DFT results

Within r²SCAN+rVV10, 1T-germanium ditelluride is found to have a magnetic moment of 0.00 μB per atom.

Within r²SCAN+rVV10, hexagonal zinc thioindate (space group P63mc) is found to have a magnetic moment of 0.00 μB per atom.